DFT results

We ran PET-OMat-S (machine-learned potential) on CdSn₃S₄ (P4/mmm, tetragonal) and found that its elastic constant C44 is 12.15 GPa, its Poisson's ratio (Hill average) is 0.312, its longitudinal speed of sound in a polycrystal is 4.095 km/s, its transverse speed of sound in a polycrystal is 2.140 km/s and its elastic Debye temperature is 247.0 K.
We ran CAM-B3LYP on ordered CsPbICl₁.₅Br₀.₅ (Amm2, orthorhombic) (+5.4% shear strain between [100] and [001]) (remark: without LO-TO splitting) and found that its top optical phonon is 217 cm⁻¹.
We ran SCAN+rVV10 on InAlGaP₃ (Cc, monoclinic) and found that its hole mass (harmonic mean over directions) is 0.266 m_e and its energy of mixing from InAl2P3 and InGa2P3 in the Cc structure is 1.951 meV/atom.
When potassium hexachlorostannate (K₂SnCl₆) (P3̄m1, trigonal) is calculated with SOGGA, the mean electron mass is 0.57 electron masses.